DFT results

Formula  System  Method  Remark  Binding energy E$_{b}$ of the yttrium 3d5/2 level with respect to the vacuum level of the surface without adsorbates (calibrated to one measured line) [eV]
fluorinated (111) surface of cubic bixbyite Y$_{2}$O$_{3}$ with 3.1 bridging F atoms per nm²  surface Y atom (bonded to 5 O, and to Cl of the adsorbate; 1.5 Å below the adsorbate-free surface's top heavy atom) beside reacted SiMe3Cl (split into C3H9Si (on O) and Cl (on Y)), 0.52 nm⁻² coverage  HSE06 ΔSCF on r2SCAN+rVV10 geometries  its lab check passed, but had no case like this; its calibration, in a metal, may not carry over; other products may be lower; less sure for a transition metal in a compound  161.22